Calculated properties

Mo(110), with half a layer of O in threefold hollows (2×1), Cl atom (in AlCl2; bonded to Al; Cl-Al 2.12 Å) of reacted AlCl3 (split into AlCl2 (on O) and Cl (on Mo)), coverage 0.89 per nm² by RPBE ΔSCF on r²SCAN+rVV10 geometries (remark: not checked against measurements; other products may be lower) => Cl 2p3/2 XPS chemical shift referenced to Cl bonded to Al in the free AlCl3 molecule after addition of the adsorbate-free surface's work function -2.43 eV